{"formula": "C2H3ON5", "sg": "P21/m", "xc": "r²SCAN+rVV10", "energy of formation [eV per atom]": -0.16}
{"formula": "CaNi6Sn6", "sg": "Immm", "xc": "DFT-r2SCAN", "energy of formation [eV per atom]": -0.23}
{"formula": "ScV2Pt9", "sg": "P4/mmm", "xc": "DFT-r2SCAN", "energy of formation [eV per atom]": -0.72}
{"formula": "Cs4BiSbCl12", "sg": "I41/amd", "xc": "r²SCAN+rVV10", "energy of formation [eV per atom]": -1.74}
{"formula": "Ce2AcCuN4", "sg": "Cmcm", "xc": "DFT-r2SCAN", "energy of formation [eV per atom]": -1.31}
{"formula": "LaAgSn", "sg": "P63mc", "xc": "DFT-r2SCAN", "energy of formation [eV per atom]": -0.72}
{"formula": "Ca2Pt3AlGe4", "sg": "P-4m2", "xc": "DFT-r2SCAN", "energy of formation [eV per atom]": -0.77}
{"formula": "Na3Tm2BiTe6", "sg": "C2/m", "xc": "r²SCAN+rVV10", "energy of formation [eV per atom]": -1.24}